First-principles data

C11H10BrF3N2O3S [P-1] by r²SCAN+rVV10 shifted to the HSE06 gap → refractive index at 589 nm for light polarized at 11° to a 1.50, index of refraction at 589 nm along a principal axis tilted 39° from b 1.75, n at 589 nm along the indicatrix axis 44° from the crystallographic c axis 1.90
CdK3B5O10 [P21/c] by r²SCAN shifted to the HSE06 gap → n∞ 1.56, ε_inf 2.44, 589 nm refractive index 1.57, birefringence in the long-wavelength limit 0.015, optical birefringence at 589 nm 0.015, Abbe's number 66
FeKCl4 [Pnna] by DFT-HSE06 → computed minimum direct energy gap 3.77 eV
NiMn3Hf2 [R-3m] by DFT-r2SCAN → volume scaling exponent of the magnetic moment 1.07, K 114 GPa
Ni5CuZn6 [Cmmm] by DFT-r2SCAN (remark: elastically unstable) → stiffness matrix element C11 290 GPa, stiffness matrix element C12 41.0 GPa, stiffness matrix element C13 161 GPa, stiffness matrix element C22 289 GPa, stiffness matrix element C23 154 GPa, stiffness matrix element C33 180 GPa
Al2SeO6 [Pnnm] by DFT-r2SCAN → electric field gradient Vzz at Al -0.33 ×10²¹ V/m², EFG asymmetry parameter η at the Al site 0.88, magnitude of CQ(Al) 1.16 MHz, highest nuclear quadrupole resonance frequency of aluminum 0.314 MHz, electric field gradient Vzz at Se -7.99 ×10²¹ V/m², EFG asymmetry parameter η at the Se site 0.14
UCl3·6H2O [P2/c] by r²SCAN+rVV10 → formation energy per atom -1.32 eV atom⁻¹
AlZn3Y2 [Cm] by DFT-r2SCAN → 4d-projected electron count per Y site in the occupied bands 2.5, barycentre of the filled part of the Y 4d band referenced to the Fermi energy -1.94 eV, 3d-projected electron count per Zn site in the occupied bands 9.9, barycentre of the filled part of the Zn 3d band referenced to the Fermi energy -7.30 eV, 3p-projected electron count per Al site in the occupied bands 3.0, barycentre of the filled part of the Al 3p band referenced to the Fermi energy -2.29 eV
GaNaP [C2/m] by DFT-r2SCAN → 4s-projected electron count per Ga site in the occupied bands 1.1, gallium 4s band centre (filled states only, valence band top at zero) -7.01 eV, 4p-projected electron count per Ga site in the occupied bands 1.9, 3p-projected electron count per P site in the occupied bands 4.1, phosphorus 3p band centre (filled states only, valence band top at zero) -2.89 eV
Cu4Sr2As3P [P-4m2] by DFT-r2SCAN → partial DOS of Sr 4d states at EF per eV and Sr atom 0.15, partial DOS of Cu 3d states at EF per eV and Cu atom 0.21, partial DOS of As 4s states at EF per eV and As atom 0.021, partial DOS of As 4p states at EF per eV and As atom 0.52, partial DOS of P 3p states at EF per eV and P atom 0.44
Tm3Fe4Ge4 [Immm] by DFT-r2SCAN → 4p-projected electron count per Ge site in the occupied bands 3.2, barycentre of the filled part of the Ge 4p band referenced to the Fermi energy -3.17 eV
Rb2K2V2O7 [C2/m] by DFT-r2SCAN → me*[010] 3.6 m_e, me* at 5° from the (100) plane normal 4.7 m_e, effective mass mn* for electrons 5° away from the c axis 10 m_e